DFT results

Formula, Space group, System, Functional, Remark, Result, measured
AlYO3, P3m1, -, PBE0@PBE, -, computed band gap 5.23 eV, -
Mg2O5Zn3, "R3m, rhombohedral", -, rigid-ion Morse (force field), without LO-TO splitting, highest optical phonon frequency at Γ 710 cm^-1, -
alpha-MoSi2, I4/mmm, +1.6% uniaxial strain along [110], rSCAN, -, density of states N(E) averaged over approximately EF ± 0.2 eV 0.071 states/eV per atom, -
CdMg2O4Zn, "Pm, monoclinic", -, PBE, -, "directionally averaged hole effective mass (harmonic mean) 0.848 mₑ; shear modulus (VRH average) 36.74 GPa; isotropic Young's modulus in the Voigt–Reuss–Hill (VRH) scheme 99.21 GPa; isotropic Poisson ratio (VRH) 0.350; speed of sound (longitudinal, polycrystalline) 5.939 km s⁻¹", -
Bi2HgSi, "P3m1, trigonal", 4.5 GPa, revPBE, -, density of states N(E) averaged over approximately EF ± 0.2 eV 0.491 states/eV per atom; average Fermi velocity 4.904 10⁵ m/s, -
ClH2Sc, "P6/mmm, hexagonal", -, PBEsol, -, elastic stiffness c33 295.6 GPa; elastic stiffness c44 9.23 GPa; isotropic Poisson ratio (VRH) 0.300, -
C54 Si2Ti, "Fddd, orthorhombic", uniaxial strain ε = +1.5% along [100], optB88-vdW, -, density of states N(E) averaged over approximately EF ± 0.2 eV 0.367 states/eV per atom; total energy per atom referenced to zero strain 2.252 meV per atom; uniaxial normal stress (compression negative) 3.451 GPa, -
Li3O4V, "Pmn21, orthorhombic", uniaxial strain ε = +0.8% along [010], SevenNet-0 (machine-learned potential), -, total energy per atom referenced to zero strain 0.160 meV per atom; uniaxial normal stress (compression negative) 0.579 GPa, -
hexagonal SZn, -, wurtzite input cell, PBEsol, -, ε(0) 8.8, "SZn (cubic, F-43m): static permittivity = 8.2 (single crystal, free (constant stress))"
B6La, "Pm-3m, cubic", with the lattice vectors of EuB6, r2SCAN, -, computed band gap 0.00 eV, -
SiSn3, "P-4m2, tetragonal", (100) in-plane biaxial strain of -3%, PBE0, "doubtful: the step to a band edge, which was taken from another method's bands, may not hold here", computed band gap 0.50 eV, -
CdS2Sn, "P4mm, tetragonal", -, rev-vdW-DF2, -, lattice constant a 5.032 Å; lattice parameter c 3.862 Å; density ρ 5.014 g/cm3; mean nearest-neighbor separation 2.644 Å, -
Ca2H3O6P, "P-62m, hexagonal", "+3.6% strain along the [0001] axis, no transverse cell relaxation", PBEsol, -, total energy per atom referenced to zero strain 3.832 meV per atom; uniaxial normal stress (compression negative) 3.784 GPa, -
HLi4N, "I41/a, tetragonal", -, PBE, -, ε(0) 11.7, -
Al3AsIn5P7, "Cm, monoclinic", (001) in-plane biaxial strain of -1.5%, PET-OMAD-S (machine-learned potential), -, volume per atom 23.4 Å³ per atom, -
SrSc2ZrO6, I-42m, -, SevenNet-l3i5 (machine-learned potential), without LO-TO splitting, highest optical phonon frequency at Γ 729 cm^-1, -